Simulation summary

* Ba2La2Co4O11 in Pmmm, neutral Co vacancy (6-fold site), 38-atom cell, from the pure elements: hybrid DFT (HSE06) (remark: doubtful: it includes the strain energy of another functional's geometry) formation energy 3.8 eV
* Y₂Ir₃AuSi₄ in C222, no. 21, neutral Si-on-Au antisite defect (SiAu), 40-atom cell, from the pure elements: vdW-DF-cx (remark: doubtful: it includes the strain energy of another functional's geometry) formation energy 0.2 eV
* ScPtZn in P31m, neutral Zn vacancy, 27-atom cell, from the pure elements: r2SCAN+D3(BJ) formation energy 1.6 eV
* Ca₂Rh₃Al in R3̄m, no. 166, neutral vacancy on the Al sublattice (VAl), 24-atom cell, from the pure elements: DFT (PBEsol) formation energy 3.2 eV
* SrIr₂In₉ in P6/mmm, no. 191, neutral In-on-Ir antisite defect (InIr), 36-atom cell, from the pure elements: DFT (r2SCAN) formation energy 2.5 eV
* Na₃AlAs₂ in Ibam, no. 72, neutral vacancy on the Al sublattice (VAl), 48-atom cell, from the pure elements: MACE-MPA-0 (machine-learned potential) formation energy 2.6 eV
* Cd5Zn2Se3Te4 in P1, neutral F interstitial, 28-atom cell, from the pure elements: PET-MAD-S 1.6 (machine-learned potential) formation energy -2.4 eV
* Mg₆InAl in P4/mmm, no. 123, neutral vacancy on the Mg sublattice (VMg) (next to 4 Al and 8 Mg), 32-atom cell, from the pure elements: hybrid DFT (HSE06) (remark: doubtful: it includes the strain energy of another functional's geometry) formation energy 0.8 eV